First-principles data

| Compound | Space group | Case | Functional | Remark | Isotropic ²⁹Si hyperfine coupling a [MHz] | Axial ²⁹Si hyperfine coupling b (A∥ = a + 2b) [MHz] |
|---|---|---|---|---|---|---|
| 4H-SiC | P63mc | S on C's site next to Ti on Si's site, 4H polytype, charge 0, spin 1, on the quasi-cubic site of C and the quasi-cubic site of Si, about C3v symmetry, nucleus: Si with 4 C at 1.83 to 1.94 Å, 2.71 Å from the atom with the most spin, mean of 3 alike | PBEsol on HSE06 geometries | the isotropic part lacks core polarization | -13.8 | -0.25 |